Calculated properties

We ran r2SCAN+rVV10 on the (010) surface of non-polar orthorhombic (Pbcn) Hf0.5Zr0.5O2 (with water at a chemical potential of -1.0 eV from a free molecule's energy at 0 K, lowest termination found) (remark: not checked against measurements) and found that its water coverage is 7.8 H2O per nm². We ran r2SCAN+rVV10 on the (101) surface of tetragonal (P42/nmc) HfO2 (indexed on the primitive cell, with water at a chemical potential of -1.5 eV from a free molecule's energy at 0 K, lowest termination found) (remark: not checked against measurements) and found that its water coverage is 2.2 H2O per nm².